{"formula": "amorphous HfO2 with 6.7 OH/nm²", "case": "reaction HfCl4 → HfCl3* + Cl* at a full inhibitor layer of pinacolborane (bound by HBpin + H* → BC6H12O2* + H2; 3.3 per nm²), less one molecule per cell,, 1.19 nm² cell, gas at 10 Pa", "xc": "transition-state theory on rev-vdW-DF2//r²SCAN+rVV10", "remark": "not checked against measurements; from a constrained structure, not a true saddle; one patch of a glass that a learned potential made; the product can fall back, so it assumes a further step that takes 1 s; the top may be a constrained point on the way into the layer; with estimated vibrations", "log10 of the net rate per site in s⁻¹, ignoring competing reactions (150 °C)": -4.8, "log10 of the net rate per site in s⁻¹, ignoring competing reactions (250 °C)": -6.5, "log10 of the net rate per site in s⁻¹, ignoring competing reactions (350 °C)": -7.6}